| formula | space group | method | remark | result |
|---|---|---|---|---|
| orthorhombic Sc2S2Se | Immm, no. 71 | DFT-r2SCAN | - | hole conductivity effective mass (directional harmonic mean) 0.353 mₑ |
| Na2AgP | Cmcm | TASK | - | hole conductivity effective mass (directional harmonic mean) 0.768 mₑ |
| triclinic AuBiW2O8 | P-1, no. 2 | DFT-r2SCAN | doubtful | hole conductivity effective mass (directional harmonic mean) 2.756 mₑ |
| trigonal TlCaRhI6 | P312, no. 149 | DFT-r2SCAN | doubtful | hole conductivity effective mass (directional harmonic mean) 0.501 mₑ |
| trigonal Ti2CN4 | P-3m1, no. 164 | DFT-PBEsol | - | hole conductivity effective mass (directional harmonic mean) 0.989 mₑ; VRH shear modulus G 27.73 GPa; VRH Young's modulus 79.23 GPa; elastic tensor component C11 218.8 GPa; elastic tensor component C12 165.4 GPa |
| monoclinic CuZnAlSe3 | Cm, no. 8 | DFT-r2SCAN | doubtful | hole conductivity effective mass (directional harmonic mean) 0.889 mₑ |
| Ca2GeO4 | Pbam | DFT-PBEsol | - | hole conductivity effective mass (directional harmonic mean) 1.884 mₑ; VRH shear modulus G 76.16 GPa; VRH Young's modulus 193.0 GPa; ν_VRH 0.267; longitudinal wave velocity of the polycrystalline aggregate 7.386 km/s |
| monoclinic MgSiO3 (magnesium metasilicate) | P21/m, no. 11 | DFT-PBEsol | - | hole conductivity effective mass (directional harmonic mean) 5.474 mₑ |
| YAlWO6 | P312 | DFT-PBEsol | - | hole conductivity effective mass (directional harmonic mean) 1.765 mₑ; VRH shear modulus G 76.05 GPa; VRH Young's modulus 197.9 GPa; elastic tensor component C11 314.6 GPa; elastic tensor component C12 137.0 GPa |
| orthorhombic BaSrMgTe3 | Cmcm, no. 63 | r²SCAN+D3(BJ)-ATM | - | hole conductivity effective mass (directional harmonic mean) 0.537 mₑ |
| RbCuCl2 | P4/nmm | DFT-r2SCAN | doubtful | hole conductivity effective mass (directional harmonic mean) 2.406 mₑ |
| Li2AlInSeS3 | P1 | DFT-PBEsol | doubtful | hole conductivity effective mass (directional harmonic mean) 0.701 mₑ |
| tetragonal Ga2AlP2As | I-4m2, no. 119 | r²SCAN+D3(BJ) | - | hole conductivity effective mass (directional harmonic mean) 0.253 mₑ |
| Na5H4F | R-3m | DFT-PBEsol | - | hole conductivity effective mass (directional harmonic mean) 2.114 mₑ; VRH shear modulus G 22.06 GPa; VRH Young's modulus 52.30 GPa; elastic tensor component C11 58.16 GPa; elastic tensor component C12 12.77 GPa |
| BeCd2ZnS4 | R3m | optB86b-vdW | - | hole conductivity effective mass (directional harmonic mean) 0.439 mₑ |
| cubic MgZn3Se4 | P-43m, no. 215 | r²SCAN+D4 | - | hole conductivity effective mass (directional harmonic mean) 0.341 mₑ |